First-principles data

Task: estimate the r2SCAN+rVV10 result for brownmillerite Ca$_{2}$Al$_{2}$O$_{5}$.
Answer: computed band gap 4.29 eV

Q: What does HSE06 hybrid DFT give for AgCu$_{7}$In$_{8}$S$_{16}$ (I$\bar{4}$)?
A: The computed band gap is 1.29 eV.

Task: estimate the HSE06 hybrid DFT result for Ba$_{2}$Cd$_{2}$(PO$_{4}$)$_{2}$(TeO$_{3}$) (P2$_{1}$/c).
Answer: computed band gap 5.27 eV

Q: What does HSE06 hybrid DFT give for Ruddlesden-Popper SrLa$_{2}$Al$_{2}$O$_{7}$?
A: The computed band gap is 4.38 eV.